Q: What does DFT (PBEsol) give for MgZn$_{2}$Te$_{3}$ [#164] (remark: without LO-TO splitting)?
A: The highest zone-center phonon frequency is 214 cm⁻¹.